Simulation summary

compound & space group & functional & remark & result \\
\hline
RbVBr$_3$ & P6$_3$/mmc & r²SCAN+U+rVV10 & - & phonon cutoff frequency 261 cm^-1; highest LO phonon frequency at Γ 258 cm^-1 \\
MgHg$_3$Se$_4$ & I$\bar{4}$2m & r²SCAN+rVV10 & may be too low, without LO-TO splitting & phonon cutoff frequency 293 cm^-1 \\
CrV$_2$Se$_2$S$_4$ & Pc & r²SCAN+rVV10 & may be too low, without LO-TO splitting & phonon cutoff frequency 420 cm^-1 \\
Mg$_2$Ga$_2$Se$_3$S$_2$ & P$\bar{3}$m1 & r²SCAN+rVV10 & - & phonon cutoff frequency 454 cm^-1; centroid of the phonon DOS 194 cm^-1; Debye temperature from the first moment of the phonon density of states 373 K; largest phonon band gap 73 cm^-1; ZPE 36.2 meV/atom; specific heat c$_v$ at 298 K 0.421 J/g·K \\
Ba$_2$BiZrO$_6$ & P$\bar{1}$ & r2SCAN & has imaginary modes; may be too low, without LO-TO splitting & phonon cutoff frequency 712 cm^-1 \\
NaVSe2 & R-3m & r2SCAN & may be too low, without LO-TO splitting & phonon cutoff frequency 284 cm^-1 \\
Sr2Pd3O8 & C2/m & r2SCAN & - & phonon cutoff frequency 655 cm^-1; highest LO phonon frequency at Γ 655 cm^-1; centroid of the phonon DOS 358 cm^-1; Debye temperature from the first moment of the phonon density of states 688 K; largest phonon band gap 23 cm^-1; ZPE 66.7 meV/atom \\
Sr3TiV2O9 & C2 & r²SCAN+U & - & phonon cutoff frequency 825 cm^-1; centroid of the phonon DOS 329 cm^-1; Debye temperature from the first moment of the phonon density of states 631 K; largest phonon band gap 93 cm^-1; ZPE 61.2 meV/atom; specific heat c$_v$ at 298 K 0.533 J/g·K \\
PuPO$_4$ & P2$_1$/c & r2SCAN & - & phonon cutoff frequency 1156 cm^-1; highest LO phonon frequency at Γ 1154 cm^-1; centroid of the phonon DOS 456 cm^-1; Debye temperature from the first moment of the phonon density of states 874 K; largest phonon band gap 309 cm^-1; ZPE 84.8 meV/atom \\
barytocalcite BaCa(CO$_3$)$_2$ & - & r2SCAN & - & phonon cutoff frequency 1592 cm^-1; highest LO phonon frequency at Γ 1591 cm^-1; centroid of the phonon DOS 524 cm^-1; Debye temperature from the first moment of the phonon density of states 1006 K; largest phonon band gap 304 cm^-1; ZPE 97.5 meV/atom \\
K$_6$IBr$_5$ & C2/m & r²SCAN+rVV10 & - & phonon cutoff frequency 168 cm^-1; highest LO phonon frequency at Γ 168 cm^-1; centroid of the phonon DOS 93 cm^-1; Debye temperature from the first moment of the phonon density of states 178 K; largest phonon band gap 0 cm^-1; ZPE 17.3 meV/atom \\
PdAuTeO$_6$ & C2/c & r2SCAN & - & phonon cutoff frequency 672 cm^-1; highest LO phonon frequency at Γ 668 cm^-1; centroid of the phonon DOS 367 cm^-1; Debye temperature from the first moment of the phonon density of states 704 K; largest phonon band gap 126 cm^-1; ZPE 68.2 meV/atom \\